Formula & Symmetry & Theory & G-modulus [GPa] & Tensile modulus [GPa] & Poisson coefficient & Density [g/cm3] & Incompressibility K [GPa] & Universal anisotropy factor A$_U$ & lab value \\
\hline
C2H8Cl2CuN4 & C2/c & r²SCAN+rVV10 & 6.9 & 18.0 & 0.31 & 1.99 & 15.8 & 1.7 & - \\
BCa$_2$P$_2$Ru$_2$ & C2/m & r2SCAN & 45.8 & 118 & 0.29 & 4.74 & 90.2 & 0.71 & - \\
tetragonal garnet calcium metagermanate & - & r2SCAN & 67.1 & 172 & 0.28 & 4.41 & 129 & 0.16 & density 4.44 g/cm³ (garnet), bulk modulus 124 GPa (garnet); CaGeO3 (perovskite, Pnma): shear modulus 109 GPa (isotropic aggregate value) \\
Ge$_4$IrNi$_3$Y$_2$ & P$\bar{4}$m2 & r2SCAN & 60.2 & 158 & 0.31 & 8.61 & 137 & 0.48 & - \\
Ru4DyB4 & I4_1/acd & r2SCAN & 116 & 303 & 0.31 & 9.77 & 259 & 0.07 & - \\
Ga$_2$SnTa$_5$ & I4/mcm & r2SCAN & 99.9 & 256 & 0.28 & 13.9 & 195 & 0.12 & - \\
Ni$_7$Th$_2$ & R$\bar{3}$m & r2SCAN & 58.2 & 156 & 0.34 & 11.2 & 158 & 0.14 & - \\
ZrCuIn & F-43m & r2SCAN & 63.8 & 160 & 0.26 & 7.51 & 110 & 0.03 & - \\
BiLuO$_3$ & C2/c & r2SCAN & 47.2 & 118 & 0.25 & 9.26 & 73.7 & 0.49 & - \\
Y6Mg5Sb & Cmmm & r2SCAN & 29.0 & 72.6 & 0.25 & 3.97 & 48.6 & 2.2 & - \\
Cu$_{16}$Mg$_6$Si$_7$ & Fm$\bar{3}$m & r2SCAN & 64.9 & 165 & 0.28 & 5.81 & 123 & 0.10 & density 5.57 g/cm³ (Th6Mn23 type) \\
Ni$_2$TiO$_4$ (nickel orthotitanate) & Fd$\bar{3}$m & r²SCAN+U & 74.7 & 199 & 0.33 & 5.23 & 196 & 0.08 & - \\
ordered Sr$_{0.5}$Ca$_{0.5}$AuAs & P$\bar{3}$m1 & r2SCAN & 34.5 & 88.2 & 0.28 & 7.90 & 61.0 & 0.71 & - \\
CaMgO$_6$Ti$_2$ & C2/c & r2SCAN & 33.7 & 88.6 & 0.32 & 3.40 & 70.1 & 1.8 & - \\
Al$_4$Fe$_3$Pd & P2/m & r2SCAN & 72.3 & 183 & 0.27 & 6.09 & 131 & 2.0 & - \\
Al$_3$Ga$_2$Hf$_3$Ni & P$\bar{6}$2m & r2SCAN & 85.4 & 212 & 0.24 & 9.12 & 137 & 0.41 & - \\